compound	space group	system	method	ionisation energy [eV]	experiment
zinc-blende AlAs	F-43m	(110) surface, 10.1 Å film	DFT (r2SCAN)	5.61	AlAs (F-43m): ionisation energy 6 eV
bismuth antimonide(11-20) slab	R3m, rhombohedral	8.9 Å film	hybrid DFT (HSE06)	4.54	-